[GGA-PBE] monoclinic Ba2Mg3Zr2Co2 (P2/m): mean distance from Zr to its 2 nearest neighbours = 2.500 Å